Simulation summary

At the r²SCAN+rVV10 level, S/Ag(111) with 13.9 S atoms nm⁻² adsorbed on the originally clean surface (0.86 nm² cell) (remark: a rebuilt layer, which a real surface needn't reach) shows an average Bader charge of added S bonded to 5 Ag, at least one of which lies more than 0.6 Å above it of -0.70 e and a d_avg(S–Ag) for introduced S bound to 5 Ag (the highest of them more than 0.6 Å above that S) of 2.583 Å. At the r²SCAN+rVV10 level, initially bare α-MoO3(010), after adsorbing 10.8 HF per nm² (1.29 nm² cell) (remark: a rebuilt layer, which a real surface needn't reach; the slab may be too thin) shows a q_F from Bader charge analysis, averaged over added F with 1 H in the first coordination shell of -0.77 e and a mean bonded F-H interatomic distance, added F attached to 1 H of 0.988 Å.